First-principles data

ordered Ba0.75Ca0.25Se (P4/mmm, tetragonal), neutral Ca vacancy defect (VCa), supercell size: 32 atoms
functional: PBEsol
remark: doubtful: the moment doesn't fit the electron count, so bands are partly filled on this k-mesh
net spin magnetisation per cell: 1.158 μB
largest on-site spin moment: 0.073 μB

Co5NiSe8 (cobalt nickel selenide) (I-4m2, tetragonal), neutral Ni on the Se site (NiSe) (next to 4 Co), supercell size: 28 atoms
functional: HSE06
remark: doubtful
net spin magnetisation per cell: 2 μB
largest on-site spin moment: 2.336 μB

MgVO3 (magnesium vanadium oxide) (Cmcm, orthorhombic), Zn dopant on a vanadium site (Zn(V)), 25% Zn-doped
functional: PBEsol+U
net spin magnetisation per cell: 1 μB
largest on-site spin moment: 1.009 μB

Al2 Ga4 N5 P1 (Cm, monoclinic), neutral N vacancy defect (VN) (site 3 of 5), supercell size: 36 atoms
functional: PBEsol
remark: doubtful
net spin magnetisation per cell: 0.479 μB
largest on-site spin moment: 0.023 μB

RhGaSe3 (rhodium gallium selenide), Zn dopant on a Ga site (ZnGa) in a sheet, site fraction 1/4
functional: r2SCAN
remark: doubtful: the moment doesn't fit the electron count, so bands are partly filled on this k-mesh
net spin magnetisation per cell: 0.777 μB
largest on-site spin moment: 0.096 μB

Zn2CrAl3O8 (zinc chromium aluminum oxide) (R-3m, rhombohedral), neutral Zn vacancy defect (VZn), supercell size: 28 atoms
functional: PBEsol
net spin magnetisation per cell: 4 μB
largest on-site spin moment: 2.108 μB

Nb3Al2C (niobium aluminum carbide) (P4_132, cubic), Cr dopant on a Nb site (CrNb), site fraction 1/24
functional: PBEsol
remark: doubtful: the moment doesn't fit the electron count, so bands are partly filled on this k-mesh
net spin magnetisation per cell: 1.616 μB
largest on-site spin moment: 1.265 μB

S3 Sb1 Y1 (P2_1/m, monoclinic), Si dopant on a Sb site (SiSb), site fraction 1/6
functional: LDA
net spin magnetisation per cell: 1 μB
largest on-site spin moment: 0.423 μB

MoIn2SbO8 (Cmmm), neutral O vacancy (next to 1 In, 1 Mo and 1 Sb), 24-atom cell
functional: r2SCAN+D3(BJ)
remark: not the ground state
net spin magnetisation per cell: 2 μB
largest on-site spin moment: 0.585 μB

MnCo3Se4 (manganese cobalt selenide) (P-43m, cubic), neutral Mn vacancy defect (VMn), supercell size: 32 atoms
functional: HSE06
remark: doubtful
net spin magnetisation per cell: 13 μB
largest on-site spin moment: 4.250 μB

Ba2 Na2 O2 S4 U1 (P-1, triclinic), Cl dopant on an O site (ClO), site fraction 1/6
functional: PBEsol+D4
net spin magnetisation per cell: 1 μB
largest on-site spin moment: 0.676 μB

Ba6ZrO8 (barium zirconium oxide) (I4/mmm, tetragonal), K dopant on a Ba site (KBa), site fraction 1/12
functional: LDA
remark: doubtful
net spin magnetisation per cell: 0.456 μB
largest on-site spin moment: 0.037 μB